Calculated properties

r2SCAN+SOC predicts that SnCuYSeS$_{2}$ (Cmcm) (remark: The undoped crystal's own electrons and holes change the coefficient by 10 μV/K or more up to 10¹⁸ per cm³ at 900 K, and the second set's often at heavier doping and lower temperature too. Those values hang on the gap, and on giving electrons and holes the same relaxation time. r2SCAN usually makes a gap too narrow. HSE06 gives these bands a gap of 1.69 eV) has an intrinsic Seebeck coefficient along the a axis at 600 K of -409 μV/K, an intrinsic Seebeck coefficient along the a axis at 900 K of -260 μV/K, a Seebeck coefficient along b at zero doping and T = 600 K of -423 μV/K, a Seebeck coefficient along b at zero doping and T = 900 K of -368 μV/K, an intrinsic Seebeck coefficient along the c axis at 600 K of -552 μV/K and an intrinsic Seebeck coefficient along the c axis at 900 K of -314 μV/K. r2SCAN+SOC gives CsCl-type thallium iodide (remark: The undoped crystal's own electrons and holes change the coefficient by 10 μV/K or more up to 10¹⁸ per cm³ at 900 K, and the second set's often at heavier doping and lower temperature too. Those values hang on the gap, and on giving electrons and holes the same relaxation time. r2SCAN usually makes a gap too narrow. HSE06 gives these bands a gap of 1.26 eV) a S (undoped, 600 K) of -306 μV/K and a S (undoped, 900 K) of -193 μV/K.